[r2SCAN+U] orthorhombic CaMg14CrO16 (space group Pmmm): site-resolved magnetic moment (Cr) = 3.17 μ_B
[r2SCAN] cubic SrRhP (space group P2_13): bulk modulus K = 95 GPa
[r2SCAN+U] rhombohedral Ba4CaMn2MoO12 (space group R3m): elastic constant C11 = 173 GPa, elastic constant C12 = 66.3 GPa, elastic constant C13 = 58.7 GPa, elastic constant C33 = 192 GPa, elastic constant C44 = 9.4 GPa, elastic constant C14 = -4.7 GPa
[r2SCAN] rhombohedral EuBN2 (space group R-3c), recoil-free γ-ray resonance absorption by europium-151: Eu IS vs. EuF3 = -1.7 mm/s
[r2SCAN] Fe2CoPt2 (space group C2/m): logarithmic derivative of the magnetic moment with respect to volume = 0.42, modulus of hydrostatic compression = 206 GPa
[r2SCAN+U+rVV10] rhombohedral Rb2MgMnCl6 (space group R-3m): average Bader volume of Rb = 28.0 Å³, average Bader volume of Mg = 5.3 Å³, average Bader volume of Mn = 10.8 Å³, average Bader volume of Cl = 30.6 Å³
[r2SCAN] La2RuAu (space group P4/mmm): average Bader volume of La = 21.6 Å³, average Bader volume of Ru = 25.8 Å³, average Bader volume of Au = 29.1 Å³
[r2SCAN+rVV10] hexagonal RbLaSe2 (space group P6_3/mmc): valence-band hole effective mass within the ab plane = 1.8 m_e, effective hole mass along the crystallographic c axis = 1.5 m_e